[RPBE//r2SCAN+rVV10] mono-H-terminated Si(111), one H per top-layer Si, etch step (*Si)GeH2Cl + HF(g) + H2O(g) → *SiH + GeH2ClF(g) + H2O(g) (HF breaking the last Ge-Si back bond, with H2O as the proton's relay), periodic surface cell, 1.15 nm² in area (remark: r2SCAN+rVV10 missed its lab check on barriers): reaction barrier with respect to the adsorbed reactant = 1.94 eV, E_TS − E_separated reactants = 1.59 eV, E_TS − E_products(ads) = 1.80 eV
[r2SCAN+rVV10] bare (110) face of tungsten, reaction Hf(OtBu)4 → C16H35HfO4* + H* (by C-H scission; Hf(OtBu)4 = tetrakis(tert-butoxo)hafnium) at a full inhibitor layer of bis(dimethylamino)dimethylsilane (bound by SiMe2(NMe2)2 → SiC4H12N* + C2H6N*; 1.3 per nm²), less one molecule per cell,, 1.48 nm² of surface per supercell (remark: not checked against measurements; crowded by its periodic images): energy barrier with respect to the adsorbed state = 0.58 eV
[r2SCAN+rVV10] hydroxylated MgO(111) at a bridging OH density of 13.1 nm⁻², reaction O-H* + O-Mg(C5H5)* → (O)2Mg* + CpH (later ligand exchange; following O-H* + MgCp2 → O-Mg(C5H5)* + CpH; the grafted Mg is bonded to one O and two OH of the surface), slab model with a 0.91 nm² lateral cell (remark: this method missed its lab check on barriers; no saddle was found): reaction barrier = 2.71 eV
[r2SCAN+rVV10] clean Si(001)-(2×1), reaction BH3(g) → BH2* + H* (dissociative adsorption; BH2 goes to the As atom and H to the Si atom) at the two atoms of one dimer (bare Si and bare As), slab model with a 2.36 nm² lateral cell (remark: this method missed its lab check on barriers; a barrierless path may exist; a higher saddle may lie on the way; the adsorbed state is at another site; the saddle may be that of another motion): activation energy with respect to the adsorbed reactant = 1.27 eV
[HSE06-D3(BJ)//r2SCAN+rVV10] otherwise uncovered germanium (001) surface with 2×1 periodicity, reaction Cl* + H* → HCl(g) (recombinative desorption) at neighbouring atoms of two dimers in one row (Ge-Cl and Si-H), slab model with a 2.56 nm² lateral cell (remark: r2SCAN+rVV10 missed its lab check on barriers; no saddle was found): reaction barrier = 2.06 eV
[ωB97M-V//r2SCAN+rVV10] SiOCH model surface of methylated a-SiO2 (2.8 Si-CH3/nm², 1.4 OH/nm²), reaction O-H* + Mo(PhEt)2 → O-Mo(PhEt)(PhEt·H)* (Mo(PhEt)2 = bis(ethylbenzene)molybdenum), 1.45 nm² of surface per supercell (remark: r2SCAN+rVV10 missed its lab check on barriers; a lower path may exist; one patch of a glass that a learned potential made; the saddle may be that of another motion; the slab may have a lower form): energy barrier with respect to the adsorbed state = 1.72 eV, energy of the transition state with respect to the separated reactants = 0.73 eV
[r2SCAN+rVV10] otherwise uncovered germanium (001) surface with 2×1 periodicity, reaction SiH2Cl* → SiHCl* + H* (decomposition of an adsorbed fragment; the group's H moves to a surface Ge atom that is bonded to its site, and its Si atom bonds to a surface Ge atom that is bonded to its site) at neighbouring atoms of two dimers in one row (Ge-SiH2Cl and Ge-Cl), slab model with a 2.56 nm² lateral cell (remark: this method missed its lab check on barriers; a state with two lone dangling bonds may have a lower, spin-polarized form): E_act, measured from the start of the reaction coordinate = 0.72 eV, reverse activation energy = 0.49 eV
[rev-vdW-DF2//r2SCAN+rVV10] Ru(0001) surface with a full monolayer of hydrogen adsorbed at fcc sites, reaction BuSH → SBu* + H* (by S-H scission; BuSH = butanethiol), 1.01 nm² of surface per supercell (remark: r2SCAN+rVV10 missed its lab check on barriers): energy barrier with respect to the adsorbed state = 0.92 eV, energy of the transition state with respect to the separated reactants = 0.36 eV
[r2SCAN+rVV10] hydroxylated (0001) surface of α-Al2O3 with a bridging OH density of 15.3 nm⁻², reaction O-AlMeCl* + H2O → O-AlCl(OH)* + CH4 (co-reactant's ligand exchange; following O-H* + AlMe2Cl → O-AlMeCl* + CH4; the grafted Al is bonded to one O and two OH of the surface), slab model with a 1.37 nm² lateral cell (remark: this method missed its lab check on barriers): activation energy with respect to the adsorbed reactant = 0.64 eV, E_TS − E(separated reactants) = -0.04 eV, barrier for the back reaction of the adsorbed products = 2.06 eV
[optB88-vdW//r2SCAN+rVV10] amorphous WO3 with 4.1 OH per nm² (a model of tungsten's native oxide), reaction HfCp2Me2 → Hf(C5H5)2Me* + Me* (HfCp2Me2 = bis(cyclopentadienyl)dimethylhafnium), 1.46 nm² cell (remark: r2SCAN+rVV10 missed its lab check on barriers; one patch of a glass that a learned potential made): energy barrier with respect to the adsorbed state = 0.62 eV, energy of the transition state with respect to the separated reactants = -0.49 eV
[rev-vdW-DF2//r2SCAN+rVV10] amorphous TiO2 with 4.1 OH per nm², reaction C5H13O2Si* + H2 → C5H14O2Si + H* at a full inhibitor layer of trimethoxy(propyl)silane (bound by Si(nPr)(OMe)3 + H* → SiC5H13O2* + CH4O; 2.0 per nm²), 1.46 nm² cell (remark: r2SCAN+rVV10 missed its lab check on layers' densities and losses; one patch of a glass that a learned potential made): energy barrier with respect to the adsorbed state = 2.21 eV, energy of the transition state with respect to the separated reactants = 2.15 eV, reaction energy from the separated reactants to the adsorbed products = 1.26 eV, ΔE_rxn (separated reactants → separated products) = 2.15 eV, reaction energy from the separated reactants to the separated products, with the surface annealed = 1.96 eV, desorption energy of the gaseous by-product = 0.89 eV
[ωB97M-V//r2SCAN+rVV10] a-Si3N4 slab terminated by NH2 (4.3 nm⁻²) and NH (4.3 nm⁻²), reaction [C2H3O2]* + Hf(NEtMe)4 → NEtMe* + [C2H3O2]Hf(NEtMe)3 (Hf(NEtMe)4 = tetrakis(ethylmethylamido)hafnium) at a full inhibitor layer of acetic acid (bound by AcOH + NH2* → C2H3O2* + NH3; 4.3 per nm²), less one molecule per cell,, 1.16 nm² of surface per supercell (remark: not checked against measurements; crowded by its periodic images; from a constrained structure, not a true saddle; its edge-sharing tetrahedra may be unusually reactive; one patch of a glass that a learned potential made; the slab has a lower form): energy barrier with respect to the adsorbed state = 2.00 eV